| compound | symmetry | case | theory | remark | isotropic ¹¹⁹Sn hyperfine coupling a [MHz] | axial ¹¹⁹Sn hyperfine coupling b (A∥ = a + 2b) [MHz] |
|---|---|---|---|---|---|---|
| rutile SnO2 | P42/mnm | Ga on Sn's site next to a vacancy of O, charge +2, spin 1/2, about Cs symmetry, nucleus: Sn with 6 O at 2.04 to 2.08 Å, 4.7 Å from the atom with the most spin | r2SCAN on HSE06 geometries | the isotropic part lacks core polarization | 15.6 | 0.38 |